Calculated properties

## cryolite-type Na3CuF6 (P21/c)
r2SCAN+U results
Wulff-shape surface energy Σγ_hkl A_hkl/ΣA_hkl: 0.57 J m-2
relative area of the most exposed facet family in the Wulff construction: 25 %
equilibrium morphology flatness: 1
Wulff shape elongation: 1.03
particle sphericity from the Wulff construction: 0.94
energy of formation for a particle 5 nanometres in size: -2.455 eV/atom

## Zr13C8Se8 (R-3m)
r2SCAN results
remark: with most of the surface rearranged
Wulff-shape surface energy Σγ_hkl A_hkl/ΣA_hkl: 0.95 J m-2
relative area of the most exposed facet family in the Wulff construction: 54 %
equilibrium morphology flatness: 1.39
Wulff shape elongation: 1
particle sphericity from the Wulff construction: 0.87
energy of formation for a particle 5 nanometres in size: -1.114 eV/atom